trigonal TaWN₂ (space group P3m1) by HSE03 → calculated Eg 0.0 eV
rhombohedral ZnCN₂ (zinc carbodiimide) (space group R3̄m) by PBEsol (remark: without LO-TO splitting) → highest phonon wavenumber at q = 0 (without LO–TO splitting) 2073 1/cm
LiRuBi2O6 (space group P21/c), neutral O vacancy (4-fold site), 40-atom cell by MGGAC (remark: not the ground state) → net magnetic moment of the simulation cell (spin only) 10 μB, highest spin moment of any atom 1.962 μB
PtNi3Ge2 (space group P4mm), Pb substituting for Ge (next to 5 Ni and 4 Pt), 1 in 8 by HSEsol → N(E) within ~0.4 eV of EF 0.209 states/eV per atom
orthorhombic Ni₅Si₂ (space group Cccm), neutral missing nickel atom (12-fold site), 28-atom cell by SCAN+rVV10 → N(E) within ~0.4 eV of EF 0.543 states/eV per atom
Ti4V9 (space group R-3m), neutral V vacancy (14-fold site), 52-atom cell by PBEsol → N(E) within ~0.4 eV of EF 1.492 states/eV per atom
orthorhombic LaLuRh₅B₄ (space group Fmm2) by PET-OMAD-S (machine-learned potential) → compression modulus 182 GPa
trigonal Zr₆PdSn₂ (space group P31m), neutral tin interstitial, 27-atom cell by PBEsol → N(E) within ~0.4 eV of EF 0.831 states/eV per atom
monoclinic MgAu₂F₈ (space group C2/m), isolated sheet, 2 layers by PET-MAD-S 1.6+D3(BJ) (machine-learned potential) → cleavage energy Ecl 0.4 J/m²
monoclinic Pd₅Ge (space group C2/m), platinum substitutional on palladium (next to 2 Ge and 9 Pd), 1 in 30 by LDA (remark: doubtful: it includes the strain energy of another functional's geometry) → ΔE_sub 0.1 eV
powellite (calcium molybdenum oxide), chromium substitutional on calcium, 1 in 4 by PBEsol+DMFT → max. long-lived d moment (PM state) 3.893 μB, largest instantaneous d-electron local moment 3.943 μB
rhombohedral Sc₄C₂F(112̄0) surface (space group R3̄m), 4.9 Å film by HSE06 → N(E) within ~0.2 eV of EF 0.329 states/eV per atom